Calculated properties

| compound | case | functional | remark | result |
|---|---|---|---|---|
| t-ZrO2 (P42/nmc) | in-plane cell vectors of the polar phase's (101) plane scaled by -1% biaxial strain, own orientation of lowest energy | LDA | the same calculation in r2SCAN+rVV10 missed its lab check | average low-frequency dielectric constant at constant strain 37.2; out-of-plane static permittivity at fixed strain, fourfold axis about 45° from the film normal 34.3; minimum principal static dielectric constant (clamped, constant strain) 20.1; intermediate principal component of the static permittivity tensor (clamped) 44.0; ε_max^S (static, largest principal value) 47.5 |
| inward diffusion of N at the stepped Ir(211) surface | 1.4 N atoms/nm², from its most stable site up to 2.15 Å deep to that 2.15 to 4.3 Å deep | rev-vdW-DF2 | - | overall barrier height excluding zero-point energy 2.73 eV; zero-point energy (ZPE) contribution to the activation barrier -0.01 eV; pre-exponential factor at 300 °C 6.9e+12 s⁻¹ |
| gas-phase dissociative ionization e⁻ + Se(NH2)(OiPr) → Se(OiPr) + NH2⁺ + 2 e⁻ | - | B2GP-PLYP-D3(BJ)//ωB97X-D3(BJ) | not checked against measurements | minimum energy thermochemically required for the reaction at 0 K 13.56 eV |
| gaseous HfMeF | name: fluoro(methyl)hafnium | ωB97X-D3(BJ) | - | Hirshfeld charge q(Hf) 0.47 e; Hirshfeld charge of the methyl ligand -0.20 e; Hirshfeld charge q(F) -0.28 e |
| substitutional F on the O site in amorphous In-Ga-O (In:Ga = 2:1) | O site with original O–In bond lengths of 2.12, 2.15, 2.24 and 2.26 Å, E_F at the CBM, referenced to ½F2 and ½O2 | HSE06 | a learned potential made the glass; not checked against measurements; one site in one model | energy of formation for charge state +1 -1.09 eV; energy of formation for charge state -1 1.00 eV |
| (100) facet of δ-ZnCl2 | reaction Zn(HCOO)2* → Zn vacancy + Zn(HCOO)2(g) at a top Zn atom (originally bonded to 4 Cl), 1.82 nm² supercell | HSE06-D3(BJ)//r²SCAN+rVV10 | not checked against measurements | energy change on desorption of the etch product 2.91 eV |
| Al(001)/P4mm-BaTiO3(001)/Al(001) junction in short circuit | 16 cation planes thick, ending in TiO2 below and BaO above, fcc Al strained to fit the film, abrupt single-domain model, polarized toward the top interface, polarity named as it started | RPBE on r²SCAN+rVV10 geometries | the same calculation in HSE06 missed its lab check; the film lost most of its polarization as it relaxed; an electrode reconstructed; carriers spilled into the film in r2SCAN+rVV10, so barriers and fields reflect a pinned band edge, not the interface; rough, as the potential in the film isn't linear | electron barrier height for polarization directed away from the interface -0.21 eV; E_C − E_F at the interface that the polarisation points towards -0.59 eV; p-type Schottky barrier with polarisation pointing away from the interface 2.04 eV; E_F − E_V at the interface that the polarisation points towards 2.42 eV |
| gaseous PtF5 | name: platinum pentafluoride | B2GP-PLYP-D3(BJ)//ωB97X-D3(BJ) | not checked against measurements | adiabatic IP 12.93 eV; electron affinity at the fixed neutral geometry 5.44 eV; adiabatic electron affinity (EA_a) 5.74 eV; vertical detachment energy (VDE) of the anion 6.01 eV |
| CH3N(CH)CH3* + O* → CH3N(C)CH3* + OH* on W(110) | - | optB88-vdW//rev-vdW-DF2 | not checked against measurements | energy change of the surface reaction, each species adsorbed on its own 0.69 eV |
| the gas-phase reaction Cu(acac)2 → Cu(acac)(CH3) + CH3C(O)CHCO | acac: acetylacetonate | ωB97M-V//PBE0-D3(BJ) in PySCF | not checked against measurements | enthalpy change for the reaction at 298 K 262.7 kJ mol⁻¹ |
| incoming Br atom adsorbed on Mo(110) with 3.6 Br per nm² already on the surface | supercell area of 1.12 nm² | optB88-vdW//rev-vdW-DF2 | the same calculation in rev-vdW-DF2 missed its lab check on clean surfaces | binding energy to the surface (negative if bound) -3.84 eV; change in adsorption energy relative to the clean surface (positive = weaker binding) 0.18 eV |
| substitutional Pb on the B site (Pb_B) in freestanding monolayer h-BN | - | rev-vdW-DF2 | - | thermodynamically stable charge state with the Fermi level at mid-gap -1 e |